gaseous GaMe3(OH2), name: aquatrimethylgallium; ωB97M-V//ωB97X-D3(BJ) (remark: the ion is at best metastable); contribution of gallium 4p atomic orbitals to the molecular orbital holding the excess electron in the dissociated anion 47 %; contribution of gallium 4s atomic orbitals to the molecular orbital holding the excess electron in the dissociated anion 14 %; contribution of hydrogen 1s atomic orbitals to the molecular orbital holding the excess electron in the dissociated anion 12 %; contribution of carbon 2p atomic orbitals to the molecular orbital holding the excess electron in the dissociated anion 7 %; contribution from outside the free atoms' occupied shells to the added electron's orbital in the fragmented anion 12 %; √⟨r²⟩ for the orbital holding the added electron in the fragmented anion 2.3 angstrom
gaseous GaH3(OMe2), name: (dimethyl ether)trihydridogallium; ωB97M-V//ωB97X-D3(BJ) (remark: the ion is at best metastable); contribution of gallium 4p atomic orbitals to the molecular orbital holding the excess electron in the dissociated anion 81 %; contribution of gallium 4s atomic orbitals to the molecular orbital holding the excess electron in the dissociated anion 9 %; contribution of hydrogen 1s atomic orbitals to the molecular orbital holding the excess electron in the dissociated anion 7 %; √⟨r²⟩ for the orbital holding the added electron in the fragmented anion 2.2 angstrom
gaseous GaH3(NH3), name: amminetrihydridogallium; ωB97M-V//ωB97X-D3(BJ) (remark: the ion is at best metastable); contribution of gallium 4p atomic orbitals to the molecular orbital holding the excess electron in the dissociated anion 80 %; contribution of gallium 4s atomic orbitals to the molecular orbital holding the excess electron in the dissociated anion 10 %; contribution of hydrogen 1s atomic orbitals to the molecular orbital holding the excess electron in the dissociated anion 7 %; √⟨r²⟩ for the orbital holding the added electron in the fragmented anion 2.1 angstrom
gaseous GaH3(SMe2), name: (dimethyl sulfide)trihydridogallium; ωB97M-V//ωB97X-D3(BJ) (remark: the ion is at best metastable); contribution of gallium 4p atomic orbitals to the molecular orbital holding the excess electron in the dissociated anion 80 %; contribution of gallium 4s atomic orbitals to the molecular orbital holding the excess electron in the dissociated anion 9 %; contribution of hydrogen 1s atomic orbitals to the molecular orbital holding the excess electron in the dissociated anion 7 %; √⟨r²⟩ for the orbital holding the added electron in the fragmented anion 2.2 angstrom
gaseous GaH3(OH2), name: aquatrihydridogallium; ωB97M-V//ωB97X-D3(BJ); contribution of gallium 4p atomic orbitals to the molecular orbital holding the excess electron in the dissociated anion 77 %; contribution of gallium 4s atomic orbitals to the molecular orbital holding the excess electron in the dissociated anion 11 %; contribution of hydrogen 1s atomic orbitals to the molecular orbital holding the excess electron in the dissociated anion 8 %; √⟨r²⟩ for the orbital holding the added electron in the fragmented anion 2.1 angstrom